First-principles data

Formula; Symmetry; System; Theory; Remark; Result; lab value
HfMo3N4; C2/m; -; DFT (LDA); doubtful: it includes the strain energy of another functional's geometry; formation energy from the elements -1.10 eV atom⁻¹; -
NaLaTi2O6; I-42m; -; DFT-PBEsol; -; "unit cell dimension a 5.405 angstrom; unit-cell edge length c 7.797 angstrom; volumetric mass density 5.156 g cm⁻³; average nearest-neighbor distance 2.055 angstrom"; -
Mg3CdZn2Se6; P3m1; -; DFT-PBE; -; average volume per atom 26.3 Å³ per atom; -
orthorhombic BaTiO3; -; -; DFT-PBE; -; "minimum optical phonon frequency ω_min at the Γ point (imaginary modes negative) -50.25 cm-1; relative permittivity ε_r (electronic contribution, averaged over directions) 5.559; orientationally averaged refractive index in the long-wavelength limit 2.358"; "refractive index 2.395 (orthorhombic, at 589 nm, least principal value); BaTiO3 (P4mm): electronic permittivity 5.76 (square of refractive index)"
ordered Mg0.25Cd0.25Zn0.5Te; Cm; -; DFT-PBE; -; average volume per atom 32.3 Å³ per atom; -
AuAgSn2; P3m1; -; DFT (r2SCAN); -; "volumetric mass density 9.761 g cm⁻³; average nearest-neighbor distance 2.820 angstrom; unit cell dimension a 4.364 angstrom; unit-cell edge length c 16.78 angstrom; Ag-site bond length averaged over the 8 nearest neighbours 2.876 angstrom"; -
NaInBr4; P3m1; uniaxial [11-20] strain of -1.5%, laterally clamped; HSE06@PBE; -; calculated energy gap 0.89 eV; -
NiAg2In; P3m1; -; DFT (r2SCAN); -; formation energy from the elements 0.16 eV atom⁻¹; -